Q: What does GGA-PBEsol give for ordered KAuI0.5Cl1.5 in Cm, #8?
A: The average distance from Cl to the nearest atom is 2.267 angstrom and the average distance from I to the nearest atom is 2.513 angstrom.

Task: estimate the r²SCAN result for SnTlAgCl3F3 in P1, #1.
Answer: average distance from Cl to the nearest atom 2.445 angstrom

Task: estimate the r2SCAN+rVV10 result for W2O2Cl5F in C2/m.
Answer: average distance from Cl to the nearest atom 2.322 angstrom